Computed values

[DFT (r2SCAN)] orthorhombic CdSnZn2Te4 (Aem2): hole mass (harmonic mean over directions) = 0.461 m_e
[DFT (PBEsol)] rhombohedral In3Al4P4As3 (R3m), external pressure of 1.5 GPa: hole mass (harmonic mean over directions) = 0.215 m_e
[DFT (LDA)] monoclinic Ba2Sc2O5 (C2/m), at the lattice parameters of Sr2Sc2O5 (remark: doubtful): hole mass (harmonic mean over directions) = 1.536 m_e
[TASK] tetragonal KMg4PAs2 (P4/mmm), external pressure of 2 GPa (remark: doubtful): hole mass (harmonic mean over directions) = 0.649 m_e